DFT results

compound	space group	system	theory	energy of a vacancy of the most electronegative element [eV]	change of the net moment by a vacancy [μB]
SrAlO3	Pm-3m	neutral O vacancy	r2SCAN	-0.26	-2.01